Relaxed structures from a DFT study of these cases:
- an O vacancy with added 2 F near the interface of amorphous La2O3 on amorphous HfO2
- an O vacancy near the interface of amorphous La2O3 on amorphous HfO2

They can include metastable forms and reference structures, such as a clean host or a free molecule. Learned potentials proposed many of the starting structures, and made any amorphous part.

A periodic cell (F2Hf40La36O133, charge +2), relaxed in r2SCAN:
211
Lattice="11 0 0 0 11 0 0 0 24.8596" pbc="T T T"
La 1.938 9.258 0.012
O 4.418 6.2 0.297
Hf 9.591 7.148 0.273
O 8.232 2.223 0.378
La 1.119 4.808 0.45
O 0.519 7.463 0.72
O 0.719 10.891 0.923
La 7.602 10.606 0.956
La 4.41 2.013 1.08
La 7.493 4.433 1.394
O 5.916 8.633 1.547
O 8.903 8.553 1.47
O 0.238 3.009 1.581
O 9.48 5.641 1.646
O 2.831 8.588 1.997
O 5.937 0.647 2.311
O 4.078 3.728 2.534
La 3.917 6.086 2.796
O 1.432 5.679 2.938
La 0.68 0.804 3.004
O 6.308 5.842 2.981
La 0.658 7.92 3.097
La 4.505 9.795 3.161
O 9.323 0.26 3.314
La 7.686 7.755 3.361
O 3.128 0.727 3.546
O 8.005 3.551 3.503
La 10.474 4.251 3.607
La 7.443 1.315 4.069
O 9.745 7.694 4.443
O 0.88 9.908 4.419
O 6.694 9.556 4.497
O 0.885 2.621 4.584
La 3.376 2.841 4.607
O 3.909 8.162 4.844
O 4.04 5.117 5.034
La 6.42 4.67 5.052
O 5.713 2.478 5.595
La 9.742 10.056 5.577
O 7.238 6.717 5.693
O 9.942 4.303 5.897
La 2.547 10.578 6.049
O 8.524 0.984 6.181
La 5.686 8.401 6.356
La 2.702 6.445 6.624
La 9.464 6.475 6.624
O 2.645 1.903 6.763
O 0.603 7.289 6.761
La 0.305 2.62 6.874
O 4.971 10.562 7.039
O 0.452 10.856 7.105
La 6.652 1.13 7.493
O 9.044 8.819 7.532
O 2.889 8.771 7.599
O 1.612 4.413 7.842
O 4.394 5.559 8.045
La 3.835 3.282 8.312
La 0.556 8.873 8.443
O 5.737 8.176 8.821
O 6.483 2.969 8.928
O 9.054 6.226 9.001
La 4.168 9.91 9.225
La 7.951 8.462 9.502
O 7.326 0.023 9.579
O 4.171 1.213 9.614
O 10.94 2.392 9.57
La 7.839 4.561 9.942
O 1.979 7.067 9.948
La 0.844 5.06 10.038
O 1.897 10.308 10.008
La 4.374 6.541 10.08
O 9.936 3.19 10.317
O 2.869 3.839 10.449
La 9.501 0.41 10.471
O 10.151 9.177 10.456
La 2.044 1.345 10.917
F 6.797 6.643 10.913
La 5.992 1.608 11.13
O 6.014 3.896 11.584
O 4.03 8.538 11.573
La 1.469 8.707 11.737
O 8.264 1.365 12.16
O 8.46 5.14 12.241
O 0.019 1.058 12.278
O 10.975 6.962 12.305
O 7.906 9.675 12.295
O 3.842 1.542 12.392
O 1.071 4.552 12.495
O 4.567 5.849 12.458
La 9.886 3.172 12.947
La 3.359 3.861 12.854
La 8.878 7.704 12.913
Hf 6.589 5.156 13.073
O 2.084 10.659 13.208
Hf 4.352 7.665 13.356
O 2.341 7.415 13.614
Hf 8.078 0.066 13.684
O 6.043 0.757 13.672
F 7.438 3.202 13.718
O 6.425 7.22 13.656
Hf 0.832 6.098 13.88
Hf 3.883 0.31 14.052
Hf 0.457 0.421 14.237
O 9.929 9.807 14.171
O 5.373 4.272 14.547
O 4.476 9.397 14.461
O 9.606 1.421 14.583
O 1.282 2.227 14.616
O 10.642 4.507 14.759
O 2.463 4.966 14.913
O 7.842 5.691 14.932
O 10.293 7.187 14.944
O 4.141 1.999 15.079
Hf 6.216 2.317 15.135
O 4.578 6.988 15.466
O 7.66 8.986 15.464
O 7.523 0.766 15.736
Hf 6.673 7.139 15.785
O 2.693 10.816 15.874
Hf 1.178 3.644 16
Hf 9.709 8.85 16.071
O 8.126 3.288 16.193
Hf 4.182 4.875 16.166
Hf 9.393 5.319 16.186
O 10.996 10.992 16.261
Hf 3.976 9.065 16.435
O 5.137 0.055 16.451
Hf 9.294 1.435 16.773
O 5.461 2.952 16.948
O 2.953 3.418 16.927
O 0.424 5.657 16.858
O 8.668 7.131 17.01
Hf 6.835 10.26 17.089
Hf 3.748 1.5 17.232
O 10.688 2.932 17.177
O 2.255 8.341 17.183
O 5.954 5.529 17.278
O 5.773 8.444 17.255
O 8.836 10.39 17.439
O 3.36 6.029 17.627
Hf 1.448 10.294 17.567
O 10.86 8.858 17.744
Hf 7.114 3.67 17.942
O 1.829 1.361 18.023
O 8.784 4.864 18.122
O 3.504 10.322 18.239
O 7.836 1.768 18.261
Hf 1.418 6.59 18.297
O 10.087 1.046 19.034
O 1.409 4.498 19.005
Hf 4.824 6.23 18.999
O 6.236 10.326 19.012
O 4.582 1.677 19.17
Hf 0.567 2.621 19.185
Hf 8.88 6.51 19.236
O 8.442 8.489 19.2
Hf 9.833 9.993 19.313
O 0.905 10.325 19.557
O 6.831 6.482 19.715
O 10.85 6.932 19.654
O 7.028 3.413 19.93
O 4.427 4.528 19.853
Hf 4.451 10.778 19.971
O 2.713 6.628 20.075
O 4.76 7.957 20.059
Hf 6.665 8.616 20.164
O 9.94 3.253 20.335
Hf 8.416 1.838 20.373
Hf 5.222 2.828 20.829
Hf 2.411 4.671 20.834
O 8.486 10.755 20.78
O 1.706 2.59 20.854
O 3.114 9.644 21.121
O 10.327 9.104 21.22
O 9.05 5.857 21.283
O 5.715 9.944 21.422
O 0.622 5.196 21.503
Hf 1.193 9.951 21.471
O 4.098 1.051 21.672
O 6.675 1.646 21.668
Hf 3.595 7.664 21.829
O 7.561 7.961 21.809
Hf 10.813 7.023 21.934
O 3.687 3.493 22.067
Hf 10.095 4.037 22.293
O 6.067 4.247 22.3
O 9.059 2.193 22.439
O 1.522 8.13 22.42
Hf 7.314 5.945 22.455
O 2.967 5.864 22.569
Hf 8.544 9.596 22.551
O 1.075 0.415 22.73
O 5.354 6.717 22.673
Hf 2.425 2.038 22.866
Hf 4.999 10.75 23.136
O 9.69 8.113 23.338
O 0.616 3.123 23.381
O 8.35 4.412 23.412
Hf 7.236 2.58 23.486
Hf 4.45 4.801 23.621
O 10.569 5.756 23.649
O 4.102 8.861 23.634
O 6.707 9.472 23.832
O 9.076 10.739 24.006
O 3.354 0.613 24.148
O 6.049 1.004 24.246
O 3.022 3.464 24.445
O 7.407 6.655 24.423
La 10.437 1.476 24.613
Hf 5.675 7.789 24.623
O 5.808 3.641 24.743

A periodic cell (F2Hf40La36O133, charge +1, net moment 1 μB), relaxed in r2SCAN:
211
Lattice="11 0 0 0 11 0 0 0 24.8596" pbc="T T T"
La 1.926 9.25 0.03
O 4.42 6.184 0.309
Hf 9.595 7.143 0.295
O 8.231 2.21 0.377
La 1.127 4.806 0.448
O 0.51 7.467 0.778
La 7.603 10.604 0.948
O 0.683 10.88 0.897
La 4.396 1.978 1.124
La 7.477 4.416 1.41
O 8.851 8.552 1.444
O 0.245 3.004 1.558
O 5.884 8.618 1.565
O 9.47 5.627 1.653
O 2.836 8.601 2.008
O 5.979 0.627 2.319
O 4.212 3.739 2.546
La 3.964 6.078 2.802
O 1.481 5.642 2.932
La 0.701 0.799 2.982
O 6.347 5.85 3.003
La 0.737 7.894 3.178
La 4.509 9.805 3.173
O 9.354 0.234 3.346
O 3.185 0.835 3.289
La 7.705 7.769 3.377
O 8.022 3.523 3.505
La 10.485 4.234 3.6
La 7.474 1.28 4.086
O 9.762 7.725 4.427
O 0.965 9.935 4.411
O 0.921 2.611 4.545
O 6.686 9.547 4.507
La 3.4 2.833 4.587
O 3.907 8.158 4.849
O 4.071 5.101 5.036
La 6.459 4.654 5.059
O 5.734 2.463 5.58
La 9.793 10.033 5.614
O 7.282 6.692 5.73
O 9.962 4.317 5.867
La 2.572 10.522 6.111
O 8.541 0.952 6.212
La 5.711 8.375 6.387
La 2.715 6.438 6.601
La 9.525 6.481 6.647
O 0.643 7.398 6.592
O 2.681 1.889 6.735
La 0.347 2.62 6.874
O 4.985 10.545 7.028
O 0.494 10.785 7.122
La 6.64 1.151 7.493
O 2.946 8.729 7.636
O 9.044 8.785 7.557
O 1.644 4.463 7.759
O 4.429 5.576 8.04
La 3.821 3.313 8.307
La 0.575 8.809 8.483
O 5.776 8.196 8.823
O 6.569 2.977 8.939
O 9.481 6.108 9.046
O 0.285 2.196 9.349
La 4.219 9.911 9.252
O 7.338 0.012 9.555
O 4.231 1.232 9.576
La 7.956 8.661 9.588
La 7.89 4.659 9.932
La 0.714 5.027 9.981
O 1.935 7.062 9.955
O 1.97 10.271 9.993
La 4.334 6.549 10.075
La 9.6 0.667 10.319
O 2.892 3.858 10.429
O 10.165 9.377 10.395
O 9.759 3.342 10.474
La 2.067 1.349 10.845
F 6.839 6.741 10.877
La 6.018 1.666 11.115
O 6.007 3.942 11.557
O 4.024 8.546 11.579
La 1.443 8.735 11.736
O 8.271 1.316 12.121
O 0.036 1.098 12.244
O 8.409 5.229 12.3
O 10.931 7.026 12.331
O 7.772 9.59 12.336
O 3.848 1.562 12.384
O 1.047 4.599 12.479
O 4.545 5.864 12.455
La 3.316 3.876 12.811
La 9.841 3.217 12.904
La 8.806 7.663 12.975
Hf 6.541 5.152 13.085
O 2.07 10.652 13.225
Hf 4.332 7.679 13.361
Hf 8.058 0.038 13.629
O 2.325 7.432 13.613
O 6.031 0.759 13.663
F 7.401 3.186 13.683
O 6.383 7.2 13.692
Hf 0.815 6.119 13.864
Hf 3.871 0.318 14.031
Hf 0.42 0.448 14.187
O 9.886 9.819 14.15
O 4.472 9.409 14.469
O 9.599 1.445 14.565
O 1.295 2.22 14.609
O 5.351 4.257 14.557
O 10.637 4.526 14.756
O 2.452 4.972 14.909
O 7.832 5.697 14.965
O 10.287 7.192 14.979
O 4.139 1.976 15.095
Hf 6.215 2.294 15.136
O 4.55 6.998 15.487
O 7.657 8.95 15.498
O 7.526 0.732 15.715
Hf 6.643 7.121 15.815
O 2.718 10.817 15.904
Hf 1.164 3.642 15.976
Hf 9.711 8.872 16.069
O 8.102 3.261 16.174
Hf 4.157 4.867 16.164
Hf 9.402 5.342 16.193
O 10.993 10.966 16.229
Hf 3.974 9.07 16.444
O 5.153 0.054 16.489
Hf 9.288 1.429 16.735
O 2.932 3.408 16.921
O 0.422 5.652 16.877
O 5.45 2.942 16.952
O 8.684 7.131 17.048
Hf 6.843 10.244 17.098
Hf 3.741 1.489 17.23
O 10.688 2.916 17.169
O 2.253 8.338 17.189
O 5.939 5.522 17.28
O 5.764 8.435 17.282
O 8.843 10.399 17.447
O 3.349 6.016 17.64
Hf 1.444 10.291 17.564
O 10.857 8.864 17.748
Hf 7.11 3.654 17.931
O 1.822 1.347 18.034
O 8.777 4.852 18.115
O 7.85 1.763 18.252
Hf 1.415 6.587 18.308
O 3.499 10.309 18.261
O 1.407 4.498 19.018
Hf 4.817 6.225 19.004
O 6.239 10.323 19.025
O 10.097 1.038 19.068
O 4.576 1.672 19.179
Hf 0.566 2.619 19.183
Hf 8.875 6.508 19.225
O 8.44 8.491 19.213
Hf 9.837 9.99 19.323
O 0.912 10.301 19.563
O 6.829 6.48 19.705
O 10.841 6.933 19.66
O 7.021 3.401 19.92
O 4.422 4.526 19.865
Hf 4.453 10.775 19.978
O 2.708 6.624 20.089
O 4.757 7.945 20.078
Hf 6.66 8.609 20.17
O 9.938 3.261 20.332
Hf 8.421 1.834 20.371
Hf 5.222 2.822 20.832
Hf 2.406 4.665 20.846
O 8.482 10.75 20.787
O 1.708 2.588 20.854
O 3.122 9.641 21.146
O 10.324 9.102 21.233
O 9.046 5.853 21.291
O 5.718 9.938 21.433
O 0.619 5.201 21.51
Hf 1.196 9.945 21.478
O 4.1 1.048 21.682
O 6.677 1.643 21.668
Hf 3.592 7.652 21.846
O 7.555 7.949 21.816
Hf 10.802 7.023 21.942
O 3.688 3.487 22.077
Hf 10.091 4.038 22.291
O 6.07 4.242 22.298
O 9.062 2.193 22.432
O 1.518 8.123 22.431
Hf 7.314 5.937 22.469
O 2.963 5.853 22.587
Hf 8.539 9.587 22.552
O 1.069 0.42 22.721
O 5.35 6.705 22.685
Hf 2.429 2.03 22.873
Hf 4.987 10.736 23.145
O 0.623 3.127 23.373
O 8.352 4.402 23.418
O 9.686 8.111 23.354
Hf 7.232 2.57 23.49
Hf 4.455 4.784 23.633
O 4.096 8.845 23.649
O 10.57 5.76 23.661
O 6.699 9.457 23.842
O 9.062 10.752 23.987
O 3.341 0.596 24.15
O 6.039 0.993 24.247
O 7.4 6.641 24.432
O 3.027 3.45 24.463
La 10.434 1.48 24.598
Hf 5.674 7.78 24.637
O 5.816 3.629 24.738

A periodic cell (F2Hf40La36O133), relaxed in r2SCAN:
211
Lattice="11 0 0 0 11 0 0 0 24.8596" pbc="T T T"
La 1.942 9.251 0.03
O 4.446 6.194 0.297
Hf 9.624 7.152 0.294
O 8.256 2.223 0.358
La 1.148 4.817 0.452
O 0.529 7.481 0.802
La 7.633 10.618 0.934
O 0.699 10.891 0.866
La 4.427 1.982 1.113
La 7.501 4.418 1.406
O 8.845 8.562 1.415
O 0.273 3.006 1.534
O 9.499 5.622 1.631
O 5.895 8.622 1.56
O 2.865 8.618 1.997
O 6.018 0.631 2.303
O 4.309 3.755 2.523
La 4.019 6.084 2.789
O 1.54 5.623 2.912
La 0.735 0.799 2.962
O 6.398 5.864 2.996
O 3.227 0.87 3.198
La 0.814 7.883 3.225
La 4.541 9.819 3.168
O 9.388 0.235 3.328
La 7.737 7.789 3.373
O 8.059 3.519 3.491
La 10.517 4.223 3.607
La 7.51 1.27 4.081
O 9.799 7.744 4.394
O 1.021 9.949 4.388
O 0.971 2.607 4.51
O 6.702 9.552 4.493
La 3.439 2.84 4.555
O 3.918 8.168 4.832
La 6.511 4.656 5.049
O 4.128 5.107 5.013
O 5.774 2.466 5.53
La 9.838 10.032 5.622
O 7.333 6.697 5.722
O 10.005 4.331 5.846
La 2.62 10.486 6.118
O 8.558 0.938 6.212
La 5.744 8.359 6.404
O 0.69 7.458 6.502
La 2.748 6.441 6.572
La 9.582 6.491 6.635
O 2.769 1.871 6.674
La 0.448 2.585 6.889
O 5.02 10.535 7.004
O 0.542 10.768 7.099
La 6.632 1.182 7.472
O 3.013 8.695 7.644
O 9.098 8.787 7.559
O 1.716 4.488 7.675
O 4.476 5.614 8.015
La 3.866 3.341 8.284
La 0.602 8.793 8.488
O 5.843 8.236 8.805
O 6.539 3.044 8.878
O 9.636 6.059 9.003
O 0.578 2.216 9.252
La 4.277 9.906 9.256
O 7.389 0.108 9.519
O 4.304 1.242 9.537
La 7.998 8.82 9.631
La 7.865 4.763 9.897
La 0.681 4.924 9.911
O 1.914 7.034 9.945
O 2.04 10.23 9.959
La 4.282 6.538 10.069
La 9.703 0.919 10.189
O 10.203 9.539 10.336
O 2.985 3.959 10.4
O 9.515 3.409 10.538
La 2.109 1.354 10.742
F 6.867 6.853 10.895
La 6.066 1.735 11.084
O 6.006 4.011 11.518
O 4.021 8.558 11.568
La 1.433 8.763 11.713
O 8.301 1.291 12.082
O 0.075 1.206 12.193
O 8.373 5.325 12.335
O 10.905 7.087 12.335
O 7.714 9.573 12.318
O 3.873 1.595 12.359
O 1.035 4.634 12.441
O 4.526 5.89 12.461
La 3.295 3.89 12.774
La 9.775 3.289 12.853
La 8.766 7.665 12.991
Hf 6.509 5.184 13.075
O 2.066 10.665 13.217
Hf 4.321 7.711 13.351
Hf 8.056 0.039 13.573
O 6.036 0.776 13.64
F 7.365 3.194 13.628
O 2.317 7.464 13.599
O 6.361 7.22 13.709
Hf 0.811 6.148 13.826
Hf 3.871 0.347 13.992
Hf 0.406 0.508 14.112
O 9.876 9.859 14.109
O 9.604 1.493 14.535
O 4.479 9.442 14.457
O 1.333 2.233 14.604
O 5.347 4.271 14.553
O 10.649 4.562 14.741
O 2.455 4.997 14.889
O 7.833 5.725 14.977
O 10.298 7.22 14.986
O 4.153 1.979 15.087
Hf 6.226 2.298 15.118
O 4.541 7.033 15.494
O 7.673 8.958 15.496
O 7.542 0.732 15.683
Hf 6.637 7.139 15.818
Hf 1.169 3.664 15.948
O 2.754 10.841 15.912
Hf 9.734 8.921 16.041
O 8.095 3.26 16.134
Hf 4.154 4.889 16.146
Hf 9.428 5.404 16.176
O 0.009 10.976 16.179
Hf 3.991 9.101 16.436
O 5.184 0.08 16.503
Hf 9.303 1.45 16.674
O 5.462 2.953 16.941
O 2.936 3.427 16.902
O 0.439 5.675 16.879
O 8.711 7.169 17.055
Hf 6.87 10.26 17.087
Hf 3.754 1.505 17.213
O 10.705 2.92 17.153
O 2.271 8.361 17.18
O 5.945 5.541 17.266
O 5.779 8.457 17.285
O 8.87 10.437 17.437
Hf 1.457 10.316 17.539
O 3.36 6.032 17.638
O 10.872 8.895 17.726
Hf 7.131 3.665 17.899
O 1.833 1.361 18.029
O 8.789 4.875 18.082
O 7.898 1.788 18.229
Hf 1.434 6.613 18.299
O 3.514 10.326 18.261
O 1.425 4.522 19.012
Hf 4.836 6.245 18.991
O 6.263 10.347 19.018
O 10.133 1.05 19.117
O 4.59 1.693 19.168
Hf 0.582 2.642 19.17
Hf 8.892 6.53 19.202
O 8.461 8.514 19.207
Hf 9.864 10.007 19.316
O 0.943 10.291 19.547
O 10.857 6.963 19.649
O 6.85 6.503 19.685
O 7.038 3.413 19.891
O 4.441 4.55 19.856
Hf 4.475 10.797 19.965
O 2.726 6.648 20.083
O 4.779 7.962 20.071
Hf 6.682 8.632 20.16
O 9.952 3.3 20.312
Hf 8.448 1.852 20.353
O 1.727 2.612 20.84
Hf 5.246 2.842 20.814
Hf 2.427 4.686 20.834
O 8.491 10.76 20.777
O 3.15 9.664 21.149
O 10.344 9.127 21.231
O 9.067 5.875 21.28
O 5.739 9.956 21.425
O 0.641 5.227 21.499
Hf 1.222 9.963 21.466
O 6.702 1.666 21.65
O 4.125 1.069 21.671
Hf 3.615 7.668 21.838
O 7.575 7.965 21.804
Hf 10.818 7.044 21.932
O 3.711 3.506 22.063
Hf 10.116 4.059 22.274
O 6.095 4.262 22.276
O 9.091 2.211 22.411
O 1.538 8.141 22.421
Hf 7.337 5.953 22.459
Hf 8.559 9.602 22.539
O 2.985 5.87 22.579
O 1.09 0.447 22.696
O 5.372 6.721 22.673
Hf 2.454 2.05 22.86
Hf 5.002 10.747 23.134
O 0.65 3.149 23.357
O 8.379 4.415 23.399
O 9.709 8.129 23.351
Hf 7.257 2.584 23.472
Hf 4.48 4.797 23.621
O 4.116 8.855 23.643
O 10.595 5.781 23.651
O 6.718 9.47 23.833
O 9.079 10.777 23.966
O 3.358 0.61 24.133
O 6.061 1.006 24.227
O 7.42 6.65 24.419
O 3.055 3.465 24.453
La 10.462 1.497 24.578
Hf 5.699 7.793 24.628
O 5.848 3.644 24.712

A periodic cell (F2Hf40La36O133), relaxed in r2SCAN:
211
Lattice="11 0 0 0 11 0 0 0 24.8596" pbc="T T T"
La 1.962 9.155 0.066
La 1.229 4.692 0.323
O 4.454 6.16 0.283
Hf 9.65 7.096 0.33
O 8.29 2.169 0.355
O 0.583 7.324 0.83
La 7.629 10.567 0.941
O 0.708 10.817 0.878
La 4.333 1.964 1.099
O 0.299 3.026 1.495
La 7.546 4.354 1.481
O 8.9 8.514 1.455
O 5.909 8.581 1.565
O 9.467 5.638 1.74
O 2.869 8.536 2.025
O 5.956 0.624 2.233
O 3.64 3.826 2.352
La 3.983 6.066 2.853
La 0.657 0.805 2.966
O 6.319 5.727 3.038
O 3.172 0.833 3.203
La 4.513 9.803 3.179
O 9.364 0.176 3.338
La 0.683 7.961 3.257
La 7.657 7.706 3.398
O 8.083 3.479 3.551
La 10.534 4.293 3.688
O 1.498 5.885 3.731
La 7.442 1.242 4.041
O 0.959 9.998 4.449
La 3.349 2.845 4.521
O 9.682 7.82 4.478
O 6.605 9.497 4.45
O 0.871 2.577 4.562
O 3.879 8.144 4.858
O 4.195 4.974 5.049
O 5.663 2.325 5.302
La 6.527 4.556 5.301
La 9.75 10.073 5.655
O 7.248 6.73 5.765
O 9.911 4.383 5.873
La 2.548 10.653 6.125
O 8.372 0.912 6.203
La 2.551 6.509 6.329
La 5.63 8.364 6.442
O 0.547 7.59 6.601
La 9.492 6.552 6.679
O 2.693 2.014 6.785
La 0.35 2.706 6.952
O 4.968 10.625 6.986
O 0.433 10.961 7.146
La 6.497 1.305 7.466
O 1.615 4.618 7.644
O 9.034 8.82 7.646
O 2.882 8.942 7.644
O 6.422 3.673 7.893
O 4.284 5.97 7.853
La 3.876 3.605 8.154
La 0.557 8.951 8.48
O 5.705 8.388 8.863
O 9.53 5.87 9.031
La 4.209 10.136 9.251
O 4.531 1.493 9.444
O 0.227 2.526 9.4
O 7.298 0.145 9.601
La 7.647 4.687 9.67
La 7.869 8.822 9.678
La 0.7 5.147 9.898
O 1.85 7.195 9.91
La 4.216 6.736 9.972
O 1.942 10.461 9.989
La 9.616 0.81 10.236
O 2.927 4.083 10.28
O 10.132 9.44 10.448
La 2.018 1.623 10.583
O 8.417 2.803 10.576
F 6.767 6.728 10.754
La 6.19 1.662 11.287
O 5.825 3.956 11.437
O 3.954 8.652 11.541
La 1.37 8.797 11.689
O 0.077 1.305 12.134
O 8.307 5.215 12.237
O 10.926 6.941 12.216
O 7.52 9.259 12.205
O 3.754 1.542 12.271
O 8.443 0.954 12.444
O 1 4.505 12.379
O 4.495 5.949 12.359
La 3.342 3.9 12.659
La 9.588 3.225 12.792
La 8.797 7.45 12.913
Hf 6.405 5.15 12.985
Hf 4.3 7.761 13.303
O 1.906 10.46 13.329
F 7.219 3.072 13.533
O 2.317 7.395 13.53
O 5.933 0.668 13.646
Hf 7.763 10.588 13.616
O 6.318 7.167 13.659
Hf 0.838 6.062 13.754
Hf 0.268 0.445 13.982
Hf 3.624 0.435 13.983
O 9.782 9.89 14.045
O 1.771 1.866 14.406
O 4.407 9.514 14.425
O 5.302 4.333 14.499
O 10.631 4.564 14.671
O 10.213 1.991 14.839
O 2.372 4.826 14.796
O 7.883 5.741 14.894
O 10.335 7.239 14.89
O 4.2 2.025 15.069
Hf 6.246 2.115 15.199
O 4.492 7.078 15.447
O 7.664 8.97 15.367
O 7.806 0.665 15.524
Hf 1.052 3.29 15.581
Hf 6.613 7.097 15.751
Hf 9.765 8.916 16.005
O 2.893 10.852 16.002
O 7.996 3.159 16.121
Hf 4.059 4.749 16.106
Hf 9.487 5.476 16.141
O 0.073 10.824 16.093
Hf 3.966 8.999 16.374
O 5.49 0.493 16.532
Hf 9.362 1.47 16.76
O 2.734 3.312 16.796
O 0.345 5.81 16.905
O 5.337 3.115 16.952
O 8.699 7.22 16.99
O 2.267 8.313 17.144
Hf 6.919 10.283 17.074
Hf 3.758 1.531 17.207
O 10.795 2.951 17.173
O 5.951 5.589 17.202
O 5.801 8.524 17.162
O 8.892 10.383 17.421
Hf 1.491 10.273 17.534
O 3.363 5.96 17.593
O 10.883 8.869 17.723
Hf 7.092 3.699 17.861
O 8.768 4.881 17.999
O 1.867 1.268 18.086
O 7.856 1.766 18.203
O 3.629 10.24 18.218
Hf 1.44 6.567 18.294
O 10.153 1.03 18.945
Hf 4.848 6.221 18.944
O 1.461 4.537 19.02
O 6.326 10.293 19.006
Hf 0.648 2.652 19.106
O 4.616 1.661 19.165
Hf 8.929 6.497 19.184
O 8.514 8.473 19.226
Hf 9.9 9.974 19.3
O 0.967 10.242 19.548
O 6.88 6.483 19.628
O 10.881 6.937 19.677
O 4.493 4.528 19.821
O 7.07 3.414 19.857
Hf 4.525 10.749 19.937
O 4.821 7.938 20.041
O 2.789 6.623 20.083
Hf 6.723 8.582 20.161
Hf 8.465 1.835 20.322
O 10 3.236 20.281
O 1.775 2.603 20.814
Hf 5.288 2.816 20.787
Hf 2.467 4.67 20.834
O 8.569 10.764 20.769
O 3.194 9.626 21.141
O 10.371 9.094 21.244
O 9.085 5.82 21.261
O 5.789 9.926 21.416
O 0.675 5.195 21.507
Hf 1.259 9.913 21.465
O 6.749 1.656 21.614
O 4.159 1.03 21.661
Hf 3.653 7.626 21.827
O 7.62 7.922 21.808
Hf 10.839 7.008 21.937
O 3.769 3.486 22.022
Hf 10.135 4.018 22.254
O 6.145 4.218 22.304
O 9.113 2.182 22.399
O 1.571 8.091 22.413
Hf 7.383 5.917 22.488
Hf 8.601 9.566 22.537
O 3.017 5.833 22.59
O 1.109 0.42 22.663
O 5.412 6.676 22.662
Hf 2.505 1.997 22.793
Hf 5.022 10.697 23.129
O 0.672 3.113 23.341
O 8.419 4.375 23.412
O 9.746 8.095 23.381
Hf 7.28 2.55 23.483
Hf 4.532 4.76 23.614
O 10.608 5.726 23.648
O 4.134 8.806 23.645
O 6.733 9.426 23.838
O 9.087 10.736 23.974
O 3.373 0.564 24.125
O 6.074 0.98 24.19
O 3.084 3.384 24.354
O 7.45 6.614 24.438
La 10.492 1.437 24.553
Hf 5.712 7.745 24.641
O 5.856 3.609 24.769
